Calculated properties

ZnMgH₄Se₂O₁₀ [P1̄, no. 2]
functional: MACE-MPA-0 (machine-learned potential)
shear modulus (Hill average): 24.10 GPa
Young's modulus (Hill average): 62.03 GPa
highest zone-centre vibration of the computed cell: 3156 cm⁻¹
energy of mixing from MgH2SeO5 and ZnH2SeO5 in the C2/c structure: -0.940 meV/atom
Poisson's ratio (Hill average): 0.287
longitudinal speed of sound in a polycrystal: 4.910 km/s

HfZrO₄ [P4̄m2, no. 115], Zr-site Y (YZr), 25% Y-doped
functional: DFT (PBE)
lattice constant a: 3.652 Å
lattice constant c: 5.247 Å
mean distance from the doped site to its 4 nearest neighbours: 2.276 Å
change in volume per atom: 1.959 %

NiFe₂Ru [P4/mmm, no. 123], (110) face, thickness t = 4.2 Å
functional: DFT (PBEsol)
work function: 4.55 eV

MnP-type PdSi, Si-site Zn (ZnSi), sublattice concentration 1/16
functional: DFT (PBE)
substitution energy: -0.24 eV

Mo₄Te₃S₅ [Cm, no. 8], Mo-site Sc (ScMo) (next to 4 S and 2 Te), 12.5% Sc-doped
functional: r2SCAN+D3(BJ)
lattice constant a: 26.71 Å
lattice constant b: 3.299 Å
lattice constant c: 5.788 Å
mean distance from the doped site to its 6 nearest neighbours: 2.620 Å
change in volume per atom: 1.263 %

Fe2SbAsS2 [P-1], (010) surface, 10.8 Å film
functional: DFT (PBEsol)
remark: doubtful
surface energy: 1.25 J/m2

MgIr2O4 [Fd-3m]
functional: HSE06@PBE
computed widest gap near the Fermi level: 2.737 eV
computed gap between filled and empty levels: 2.737 eV

Co₆TiSi₆ [P6/mmm, no. 191]
functional: DFT (PBE)
formation energy: -0.48 eV/atom

Mo2S2SeTe, sheet
functional: SCAN
remark: doubtful
electron affinity: 3.53 eV

SnSeS [P1]
functional: revPBE+D3(BJ)
remark: doubtful: it includes the strain energy of another functional's geometry
formation energy: -0.50 eV/atom

Al₄Ba [I4/mmm, no. 139], (100) face, thickness t = 13.7 Å
functional: SevenNet-0 (machine-learned potential)
surface energy: 0.56 J/m2

KNa2AsO4 [I-42m], (100) surface, 5.7 Å film
functional: DFT (r2SCAN)
surface energy: 0.54 J/m2